Simulation summary

RPBE//rev-vdW-DF2 run on CH₃CHCH adsorbate on Al₃Ti(110), Al-terminated (remark: the same calculation in rev-vdW-DF2 missed its lab check) finished: formation energy (against CH4(g) and H2(g)) = 3.59 eV
HISS run on substitutional N at the O site in a-InGaZnO with In:Ga:Zn = 1:2:1, EF at the CB minimum, chemical potentials set to half the N₂ and O₂ energies, oxygen site previously 1.85 Å from Ga, 1.94 Å from Zn and 2.27 Å from In (remark: a learned potential made the glass; not checked against measurements, and a related check on crystals missed; a single hole may be bound too weakly; one site in one model) finished: formation energy (charge 0) = 4.44 eV
rev-vdW-DF2 run on adsorbed CCHCHC on Ru(101̄1) (remark: this method missed its lab check) finished: formation energy (against CH4(g) and H2(g)) = 2.81 eV
HSE06 run on intact O₂ molecule in the interstitial space of amorphous In–Ga–Zn oxide (In/Ga/Zn = 5/1/3), at the edge of a void, where it stays an S = 1 O₂ molecule at net charge 0, neither O attached to a metal, electron chemical potential at the CBM, O₂ gas reservoir (remark: a learned potential made the glass; not checked against measurements, and a related check on crystals missed; without dispersion; one site in one model) finished: formation energy (charge 0) = 0.77 eV, formation energy (charge -1) = 0.67 eV, formation energy (charge -2) = 0.96 eV
rev-vdW-DF2 run on Ni(CH2CHCH)Cp adsorbed on Al/Ni-terminated NiAl(110) (remark: this method missed its lab check) finished: formation energy (against Ni(s), CH4(g) and H2(g)) = 8.60 eV
DD-PBE0 run on self-trapped holes (a peroxide at charge +2) in amorphous In-Ga oxide (In:Ga = 2:1), on atoms within a few Å of an O site at the top of the valence band, originally bonded to In at 2.06 Å, In at 2.10 Å, In at 2.28 Å, Fermi level at the conduction band minimum, against the perfect film (remark: a learned potential made the glass; not checked against measurements, and a related check on crystals missed; a single hole may be bound too weakly; one site in one model) finished: formation energy (charge +1) = 1.90 eV
HSE06 run on O vacancy holding one H in amorphous In-Ga oxide (In:Ga = 3:1), mean over 6 sites with 4 In around the site, Fermi level at the conduction band minimum, against ½O2 and ½H2 (remark: a learned potential made the glass; not checked against measurements) finished: formation energy (charge +1) = 2.69 eV
r²SCAN+rVV10//rev-vdW-DF2 run on cyclo[CH(SiH2)CHCHCHCH] adsorbed on Si-terminated C49-TiSi2(021) (axes a < c < b) (remark: the same calculation in rev-vdW-DF2 missed its lab check) finished: formation energy (against SiH4(g), CH4(g) and H2(g)) = 5.21 eV
HSE06 (relaxed in HSE06) run on H2O/2OH defect from one additional water molecule in reduced-density a-InGaZnO₄ (4.75 g/cm³), at a site beside a void where it rests at charge 0 as two hydroxyls, with O bonded to Ga at 1.84 Å, In at 2.45 Å, and O bonded to Zn at 1.92 Å, In at 2.25 Å, Fermi level at the conduction band minimum, against water vapour (remark: a learned potential made the glass; not checked against measurements, and a related check on crystals missed; without dispersion; one site in one model) finished: formation energy (charge 0) = -1.39 eV
HSE06 run on self-trapped holes (a peroxide at charge +2) in amorphous In-Ga-Zn oxide (In:Ga:Zn = 1:1:2), mean over sites at the top of the valence band, Fermi level at the conduction band minimum, against the perfect film (remark: a learned potential made the glass; not checked against measurements, and a related check on crystals missed) finished: formation energy (charge +2) = 3.69 eV
r²SCAN+rVV10//rev-vdW-DF2 run on CH₂ adsorbate on the silicon-terminated (111) face of CoSi₂ already covered by 16.1 additional silicon atoms per square nanometer, 1.12 nm² of surface per periodic cell (remark: the same calculation in rev-vdW-DF2 missed its lab check on clean surfaces) finished: formation energy (against CH4(g) and H2(g)) = 1.42 eV, change in adsorption energy from the clean surface (positive if weaker) = 0.67 eV
r2SCAN run on intact N₂ molecule in the interstitial space of amorphous In–Ga–Zn oxide (In/Ga/Zn = 10/1/1), at a site next to a void, relaxing in charge state 0 to molecular N₂ with one N not bonded to any metal and the other bonded to Zn at 2.32 Å, Fermi level at the CBM, relative to N₂ gas (remark: a learned potential made the glass; not checked against measurements; without dispersion; one site in one model) finished: formation energy (charge 0) = 1.54 eV